DFT results

[DFT (r2SCAN)] monoclinic CuYTeS in P2_1/c: shear modulus G = 28.7 GPa, modulus of elasticity = 75.2 GPa, Poisson ratio = 0.31, theoretical density = 5.96 g/cc, bulk modulus = 60.6 GPa, universal elastic anisotropy (A_U) = 2.5